Computed values

r2SCAN on HSE06 geometries run on zincite (ZnO), aluminum-vacancy pair (Al_{Zn}–V_{Zn}), charge 0, spin 1/2, about C1 symmetry, nucleus: Zn with 4 O at 1.97 to 1.98 Å, 4.81 Å from the atom with the most spin (remark: the isotropic part lacks core polarization) finished: isotropic ⁶⁷Zn hyperfine coupling a = -3.80 MHz, axial ⁶⁷Zn hyperfine coupling b (A∥ = a + 2b) = 0.58 MHz